| Formula | Space group | System | measured | Method | Remark | Result |
|---|---|---|---|---|---|---|
| Mg5Sn2 (110) surface | Ibam | 13.1 Å film | - | DFT (PBEsol) | - | surface energy σ 0.56 J/m2 |
| Cs2Rb2OAt2 (100) surface | I4/mmm | 5.7 Å film | - | DFT (PBEsol) | - | E_vac − E_VBM 3.12 eV |
| TaNbPd | P4/nmm | neutral Nb-on-Ta antisite, 24-atom cell | - | r2SCAN meta-GGA | - | DOS near EF (about ±0.4 eV) 0.740 states/eV per atom |
| Pb3Mn3P2TeO14 | P321 | neutral Pb vacancy, 46-atom cell | - | HSE06 hybrid DFT | not the ground state | average outward relaxation of the first-neighbor shell around the defect 0.137 Å; displacement d_max of the most displaced host atom 0.874 Å |
| CeNi2Si2 | I4/mmm | - | - | HSE06 hybrid DFT | - | DOS near EF (about ±0.4 eV) 0.590 states/eV per atom |
| Pb2HgS3 (001) surface | C2/m | 12.0 Å film | - | r2SCAN meta-GGA | - | surface energy σ 0.19 J/m2 |
| La6PtSe5 | C2/m | - | - | r2SCAN meta-GGA | - | ΔHf -2.10 eV atom⁻¹ |
| TaNb2Ge2 | P4/mbm | - | - | r2SCAN meta-GGA | - | DOS near EF (about ±0.4 eV) 0.506 states/eV per atom |
| MgCu2SiS4 | I-42m | - | - | MS1 | - | me* 0.27 m0 |
| Zr3Nb2MoN6 | P-6m2 | neutral vacancy on the Mo sublattice (V_{Mo}), 48-atom cell, from the pure elements | - | r2SCAN meta-GGA | - | formation enthalpy 0.67 eV |
| AuBi | - | (10-10) surface slab, about 12 Å thick, with Pb for the outermost Bi | - | DFT-LDA | - | DOS near EF (about ±0.2 eV) 0.359 states/eV per atom |
| HfNb2IrO8 | Cmmm | neutral Hf-on-Nb antisite, 24-atom cell, from the pure elements | - | r2SCAN meta-GGA | doubtful | formation enthalpy -2.43 eV |
| SrSn2Se3 | - | (010) film, about 11 Å thick (on the ordered crystal's own axes), with Te for the outermost Se | - | HSE06 hybrid DFT | - | conduction band minimum below the vacuum level 3.67 eV |
| WMo2Ga | P42/mmc | - | - | PET-OMAD-S (machine-learned potential) | - | single-crystal elastic constant C44 96.55 GPa; highest phonon frequency at q = 0 for the cell used in the calculation 274.0 cm-1; isotropic Poisson ratio (VRH) 0.284; vL (polycrystal) 5.686 km/s; polycrystalline transverse sound velocity 3.121 km/s; elastic-constant Debye temperature TD 420.8 K |
| LaPdIn4Ga2 | P4/mmm | - | - | r2SCAN meta-GGA | - | a-axis lattice constant 4.595 Å; unit-cell parameter c 8.624 Å |
| Ni3In4 (110) surface | C2/m | 7.8 Å film | - | r2SCAN meta-GGA | - | avg. NN distance rNN 2.527 Å; film thickness measured between the outermost atomic centers 6.875 Å; minimum interatomic distance 2.422 Å |
| Pt2AuCu5 | I4/mmm | Pd atom occupying a Cu lattice site (Pd_{Cu}) (next to 8 Cu and 4 Pt), 1 in 20 | - | DFT (PBEsol) | - | substitutional energy -0.10 eV |
| ordered SnS1.2Se0.8 | P-3m1 | neutral vacancy on the S sublattice (V_{S}) (site 2 of 3), 45-atom cell, from the pure elements | - | DFT-LDA | doubtful: it includes the strain energy of another functional's geometry | formation enthalpy 1.50 eV |
| La3NiAl5 | P-62m | - | - | DFT-LDA | - | ΔHf -0.43 eV atom⁻¹ |
| HfCoAs (010) surface | Pnma | 9.4 Å film | - | r2SCAN meta-GGA | - | avg. NN distance rNN 2.443 Å; film thickness measured between the outermost atomic centers 8.055 Å; minimum interatomic distance 2.233 Å |
| W2Pt2AgAu | Imma | - | - | EAM (force field) | - | polycrystalline transverse sound velocity 1.296 km/s; elastic-constant Debye temperature TD 172.3 K |
| RaGaAs (11-20) surface | P3m1 | 10.9 Å film | - | DFT (PBEsol) | - | WF 3.10 eV |
| Ti3Ta2Al2C3 | R3m | neutral C vacancy (site 3 of 3), 40-atom cell, from the pure elements | - | HSE06 hybrid DFT | doubtful: it includes the strain energy of another functional's geometry | formation enthalpy 3.58 eV |
| Ge11Si | C2 | neutral vacancy on the Ge sublattice (V_{Ge}) (site 4 of 6), 48-atom cell, Si-rich | - | rev-vdW-DF2 | doubtful: it includes the strain energy of another functional's geometry | formation enthalpy 1.42 eV |
| Ag4Cu | C2/m | - | - | DFT (PBEsol) | - | atomic volume 15.6 Å3/atom |
| CdGa4Sb4S | Cm | - | - | PET-OMAD-S (machine-learned potential) | - | atomic volume 27.8 Å3/atom |
| ordered Ba0.5Sr0.5Au2AlSn | Imma | - | - | MACE-MPA-0 (machine-learned potential) | - | atomic volume 24.6 Å3/atom |
| Co2BiO6 (11-20) surface | P-31m | 9.7 Å film | - | DFT-LDA | - | WF 6.37 eV |
| W4Ni9 (10-11) surface | R-3m | 3.9 Å film | - | r2SCAN meta-GGA | - | WF 4.83 eV |
| GaAl2N3 | Cc | (010) surface, 14.1 Å film | - | HSE06 hybrid DFT | - | avg. NN distance rNN 1.867 Å; film thickness measured between the outermost atomic centers 12.43 Å; minimum interatomic distance 1.779 Å |
| MnP-type tungsten monophosphide (110) surface | Pnma | 5.6 Å film | bulk WP (B31, Pnma): band gap = 0 eV (a metal, no gap) | r2SCAN meta-GGA | - | theoretical band gap Eg 0.00 eV |
| ordered PbHf0.5Ti0.5O3 | P-1 | S atom occupying an O lattice site (S_{O}) (site 6 of 6), 1 in 24 | - | HSE06 hybrid DFT | - | a-axis lattice constant 3.883 Å; lattice parameter b 9.214 Å; unit-cell parameter c 9.795 Å; average distance from the impurity site to the 2 nearest atoms 2.539 Å; volumetric strain based on volume per atom 4.703 % |